Calculated properties

Calculations on CaSbO3 (C2/m, No. 12) (in the BaSbO3 lattice) with DFT (PBEsol) yield a G_H of 37.93 GPa, a Young's modulus E in the Hill approximation of 98.02 GPa, a polycrystalline Poisson's ratio ν (Hill average) of 0.292, a polycrystalline longitudinal elastic wave velocity v_l of 5.284 km s⁻¹ and a transverse acoustic velocity v_T in polycrystalline form of 2.863 km s⁻¹.